Calculated properties

Compound  Case  Functional  Remark  Result
a-InGaO (In:Ga = 2:1)  O atom (bonded to 3 In at 2.03 to 2.13 Å), pristine, quenched model 8  HSE06 on r²SCAN geometries  such values missed their lab check; a learned potential made the glass  ¹⁷O C_Q 5.10 MHz
I-doped wurtzite CdSe (P6₃mc) with I on 1.39% of the Se sites (2.4×10²⁰ cm⁻³)  regular array of uncharged dopant atoms, r2SCAN+rVV10-optimized cell of the undoped host, spin-orbit effects omitted  LAK on r²SCAN geometries  not checked against measurements  ΔE_VBM (doped minus undoped, host cores aligned) -0.018 eV; spectral weight retained by the valence band edge 99 %; I character at the top of the valence band 0.2 %; ΔE_CBM (doped minus undoped, host cores aligned) -0.011 eV; band-unfolding weight of the CBM state 100 %; I contribution to the conduction band minimum 0.4 %
Ga dangling bond (backed by three N) after S addition, near the interface of SiO2 on the polar faces of GaN  0.7 Å deep in GaN, interface 1, Ga-face (0001) GaN/SiO2  HSE  one site in one model; a metastable level; a lower structure may be missing; the passivant doesn't stay bonded at the defect; the defect moves or rebonds away from this site; its rebonding leaves an atom further out short of a bond; its depth differs with its charge; this method missed its lab check  ε(+5/+4) − E_VBM, GaN 2.13 eV
SiH3SiHSiH2* → SiH3SiH* + SiH2* on Co/Si-terminated CoSi2(110)  -  r²SCAN+rVV10//rev-vdW-DF2  not checked against measurements  energy of reaction with all species adsorbed separately -0.91 eV